r2SCAN run on rhombohedral Fe15Co12Cu2Ga3 (R-3m) finished: net spin moment = 2.07 Bohr magnetons per atom
r2SCAN+rVV10 run on Li2NdCuOTeS (Pmmn) (remark: 4f moments left out) finished: net spin moment = 0.00 Bohr magnetons per atom
r2SCAN run on alpha-Cs2MoO4 (Pnma) finished: net spin moment = 0.00 Bohr magnetons per atom
r2SCAN run on trigonal Lu2YN3 (P-3m1) finished: net spin moment = 0.00 Bohr magnetons per atom
r2SCAN run on triclinic Cs8Zr3Ti12TaAsO35 (P1) finished: net spin moment = 0.00 Bohr magnetons per atom
r2SCAN+rVV10 run on monoclinic LiB2N2 (Cm) finished: net spin moment = 0.00 Bohr magnetons per atom
r2SCAN run on orthorhombic La2Rh2Au (Cmmm) finished: net spin moment = 0.00 Bohr magnetons per atom
r2SCAN run on tetragonal BaLa5ZnS5 (P4/nmm) finished: net spin moment = 0.00 Bohr magnetons per atom